## Pd2Au3Ag [C2/m]
SevenNet-0 (machine-learned potential) results
formation energy: -0.07 eV/atom

## 2H-CuScO$_2$
PBE results
remark: doubtful: it includes the strain energy of another functional's geometry
formation energy: -2.36 eV/atom

## Cs$_3$P$_2$Br$_4$Cl$_5$ [No. 1]
SevenNet-0 (machine-learned potential) results
formation energy: -1.21 eV/atom

## Co$_6$ZrYB$_4$ [No. 191]
LAK results
remark: doubtful: it includes the strain energy of another functional's geometry
formation energy: -0.24 eV/atom

## In2GaAlSb3As [Pmm2]
PET-OMat-S (machine-learned potential) results
formation energy: -0.14 eV/atom

## ordered BiSbSe$_{0.5}$Te$_{2.5}$ [No. 12], nanosheet, 1 ML
PBE+D3(BJ) results
formation energy: -0.12 eV/atom

## ordered Sn$_{0.5}$Si$_{0.25}$Ge$_{0.25}$O$_2$ [No. 47]
WC results
remark: doubtful: it includes the strain energy of another functional's geometry
formation energy: -1.84 eV/atom

## ordered SnPtSe$_{2.5}$S$_{1.5}$, nanosheet
PBE results
formation energy: -0.37 eV/atom

## NiPdGe [No. 129]
MACE-MPA-0 (machine-learned potential) results
formation energy: -0.46 eV/atom

## MoGeSi [No. 62]
MACE-MPA-0 (machine-learned potential) results
formation energy: -0.22 eV/atom

## WTeS [No. 12], nanosheet, 1 ML
SevenNet-l3i5 (machine-learned potential) results
remark: doubtful: it includes the strain energy of another functional's geometry
formation energy: -0.42 eV/atom

## GaIn4Sb5 [Imm2]
r2SCAN results
formation energy: -0.23 eV/atom